Calculated properties

optB88-vdW//r2SCAN+rVV10 gives the reaction [C3H5O]* + Ru(EtCp)2 → EtCp* + [C3H5O]Ru(EtCp)* (Ru(EtCp)2 = bis(ethylcyclopentadienyl)ruthenium) at a full inhibitor layer of acetone (bound by acetone → C3H5O* + ½ H2; 3.4 per nm²) on clean TiN (100) facet (1.78 nm² cell) (remark: not checked against measurements; from a constrained structure, not a true saddle) a transition-state energy (relative to the separated reactants) of 3.97 eV and an activation barrier (from the adsorbed state) of 4.86 eV.
HSE06-D3(BJ)//r2SCAN+rVV10 gives the reaction Ru(dmbd)(CO)3 → Ru(dmbd)(CO)2* + CO (Ru(dmbd)(CO)3 = tricarbonyl(2,3-dimethylbutadiene)ruthenium) on amorphous Si2N2O (1.7 NH2/nm², 3.4 OH/nm², 3.4 NH/nm²) (1.18 nm² cell) (remark: r2SCAN+rVV10 missed its lab check on barriers; its edge-sharing tetrahedra may be unusually reactive; one patch of a glass that a learned potential made; the slab has a lower form) an activation barrier (from the adsorbed state) of 1.81 eV and a transition-state energy (relative to the separated reactants) of 0.93 eV.
rev-vdW-DF2//r2SCAN+rVV10 gives bis(ethylcyclopentadienyl)ruthenium adsorbed on a full inhibitor layer of butyltrihydroxysilane (bound by Si(nBu)(OH)3 → SiC4H11O3* + ½ H2; 5.1 per nm²) on bare (0001) face of ruthenium (1.57 nm² cell) (remark: not checked against measurements) a molecular adsorption energy (negative if bound) of -0.60 eV.
transition-state theory on rev-vdW-DF2//r2SCAN+rVV10 gives HfCl4 adsorbed on a full inhibitor layer of aniline (bound by aniline → C6H6N* + H*; 1.7 per nm²) on clean a-HfO2 surface (1.19 nm² cell) (remark: not checked against measurements; one patch of a glass that a learned potential made; with estimated vibrations) a Arrhenius activation energy of molecular desorption (250 °C) of 1.77 eV, a log10 of the rate constant of molecular desorption in s⁻¹ (150 °C) of -4.0, a log10 of the rate constant of molecular desorption in s⁻¹ (250 °C) of 0.1 and a log10 of the rate constant of molecular desorption in s⁻¹ (350 °C) of 2.8.
r2SCAN+rVV10 predicts that HfCl4 adsorbed on a full inhibitor layer of butanethiol (bound by BuSH + OH* → C4H9S* + H2O; 3.8 per nm²) on disordered RuO2 adlayer on Ru(0001) with surface OH coverage of 3.8 per nm² (model of native RuOx on Ru) (1.57 nm² cell) (remark: not checked against measurements; includes a rearrangement of the surface; one patch of a glass that a learned potential made) has a molecular adsorption energy (negative if bound) of -1.42 eV.
transition-state theory on r2SCAN+rVV10 predicts that the reaction Hf(NMe2)4 → C8H23HfN4* + H* (by C-H scission, on the surface's metal atoms; Hf(NMe2)4 = tetrakis(dimethylamido)hafnium) at a full inhibitor layer of butanethiol (bound by BuSH → C4H9S* + ½ H2; 5.0 per nm²) on (2×1)-O/Mo(110) with 1/2 ML of O at 3-fold sites (1.82 nm² cell, gas at 10 Pa) (remark: not checked against measurements; a higher saddle may lie on the way; a product has no bond to the surface, and might desorb; an unconfirmed saddle; its electronic state is in doubt; with estimated vibrations) has a log10 of the net rate per site in s⁻¹, ignoring competing reactions (150 °C) of -46.8, a log10 of the net rate per site in s⁻¹, ignoring competing reactions (250 °C) of -39.3 and a log10 of the net rate per site in s⁻¹, ignoring competing reactions (350 °C) of -34.1.
transition-state theory on optB88-vdW//r2SCAN+rVV10 predicts that the reaction Ge-H* + AsH3 → Ge-AsH2* + H2 on dimerized Ge(100)-(2×1) surface saturated with one H atom per dimer atom (1.28 nm² cell, gas at 10 Pa) (remark: r2SCAN+rVV10 missed its lab check on sticking probabilities; a lower path may exist) has a log10 of the net rate per site in s⁻¹, ignoring competing reactions (150 °C) of -14.8, a log10 of the net rate per site in s⁻¹, ignoring competing reactions (250 °C) of -11.6, a log10 of the net rate per site in s⁻¹, ignoring competing reactions (350 °C) of -9.4 and a log10 of the net rate per site in s⁻¹, ignoring competing reactions (450 °C) of -7.8.
rev-vdW-DF2//r2SCAN+rVV10 predicts that bis(ethylcyclopentadienyl)ruthenium adsorbed on a full inhibitor layer of (dimethylamino)dimethyl(3,3,3-trifluoropropyl)silane (bound by SiMe2(C2H4CF3)(NMe2) + H* → SiC5H10F3* + C2H7N; 2.1 per nm²) on OH-terminated amorphous SiO2 (4.1 OH nm⁻²) (1.45 nm² cell) (remark: not checked against measurements; one patch of a glass that a learned potential made; the slab has a lower form) has a molecular adsorption energy (negative if bound) of -0.68 eV.